Computed values

Within r2SCAN+rVV10, tetragonal Cd2CuO2Cl2 in I4/mmm is found to have a formation energy of -1.06 eV/atom.

Within DFT-PBE, orthorhombic AgRb2AsSe4 in Fddd is found to have a formation energy of -0.59 eV/atom.

tetragonal Pt4CoFe11 in P-4m2 was studied in DFT-r2SCAN, where its formation energy equals -0.19 eV/atom.

Within r2SCAN+U, TiNbO4 in I41md is found to have a formation energy of -3.11 eV/atom.

LiMgAuSn in F-43m was studied in DFT-PBE, where its formation energy equals -0.41 eV/atom.

Within r2SCAN+U+rVV10, paratellurite (TeO2) is found to have a formation energy of -1.16 eV/atom. Measurements on TeO2 (P41212) find a formation enthalpy of -77.58 kcal/mol (291 K).

Within DFT-r2SCAN, hexagonal Co4MnTh in P63/mmc is found to have a formation energy of -0.09 eV/atom.

Within DFT-r2SCAN, rhombohedral Th3O5F2 in R-3m is found to have a formation energy of -4.23 eV/atom.

Within r2SCAN+rVV10, trigonal PdNiK4C4 in P-3m1 is found to have a formation energy of 0.03 eV/atom.

Within DFT-r2SCAN, KAgO in Cmcm is found to have a formation energy of -0.78 eV/atom.

alpha-PtNa2O3 was studied in DFT-r2SCAN, where its formation energy equals -1.33 eV/atom.

tetragonal IrRhKSb2 in P4/nmm was studied in DFT-r2SCAN, where its formation energy equals -0.46 eV/atom.

Pt4B3 in R3m was studied in DFT-r2SCAN, where its formation energy equals -0.14 eV/atom.

Within DFT-PBE, Na3NiH5 in P4/nmm is found to have a formation energy of -0.16 eV/atom.

tetragonal Br in I4/mmm was studied in r2SCAN+D3, where its formation energy equals 0.22 eV/atom.

Within r2SCAN0, tetragonal AlK3F6 in I4/m is found to have a formation energy of -3.51 eV/atom. When AlK3F6 (I41/a) is measured, the formation enthalpy is -795 kcal/mol (298 K).

Within DFT-r2SCAN, monoclinic TiMnNa2S4 in P2/m is found to have a formation energy of -1.40 eV/atom.

monoclinic V2Cr3O10 in P21 was studied in r2SCAN+U, where its formation energy equals -2.28 eV/atom.

Ba2PtH6 in Cmce was studied in DFT-r2SCAN, where its formation energy equals -0.67 eV/atom.

monoclinic LiGa2O4H in Pm was studied in DFT-r2SCAN, where its formation energy equals -1.90 eV/atom.

orthorhombic BiHf3N in Cmcm (no spin) was studied in DFT-r2SCAN, where its formation energy equals -0.83 eV/atom.

CuGaF6 in P42nm was studied in DFT-r2SCAN, where its formation energy equals -2.24 eV/atom.

monoclinic PdCuNdO4 in C2/c was studied in DFT-PBE, where its formation energy equals -1.58 eV/atom.

Within DFT-r2SCAN, Cs2SbCl6 in C2/m is found to have a formation energy of -1.61 eV/atom.

rhombohedral TiPdF6 in R-3 was studied in r2SCAN+rVV10, where its formation energy equals -2.85 eV/atom.

Within DFT-r2SCAN, hexagonal CdK in P63/mmc is found to have a formation energy of -0.03 eV/atom.

Within rev-vdW-DF2, Lu4N2Se3 in C2/m is found to have a formation energy of -1.84 eV/atom.

Within DFT-r2SCAN, orthorhombic CdAcCsTe3 in Cmcm is found to have a formation energy of -1.40 eV/atom.

rhombohedral Co17La2 in R-3m was studied in DFT-r2SCAN, where its formation energy equals 0.01 eV/atom.

Ag2Th2O5 in C2/m was studied in r2SCAN+rVV10, where its formation energy equals -2.62 eV/atom.

cubic CoTlCs2F6 in Fm-3m was studied in r2SCAN+U, where its formation energy equals -2.53 eV/atom.

tetragonal AcSF in P4/nmm was studied in DFT-r2SCAN, where its formation energy equals -3.51 eV/atom.